DFT results

Compound  Case  Theory  Remark  Minimum adsorbate–surface F–Mo distance [Å]  Intramolecular F–H bond length of the adsorbed species [Å]
HF on Mo(110) with 7.1 preadsorbed F atoms per nm²  A = 1.12 nm²  rev-vdW-DF2  the layer rearranges into a higher form than its reference, and a lower one may exist; an adsorbed state may be short-lived  2.27  1.00